{"formula": "180° (101̄0) domain wall in the R3c phase of LiTaO₃", "case": "X-wall, -2% biaxial strain in the basal plane", "xc": "HSE06 on r²SCAN+rVV10 geometries", "remark": "not checked against measurements; the cell's two walls differ", "DW migration barrier (whole wall, one step) [mJ/m²]": 17.3}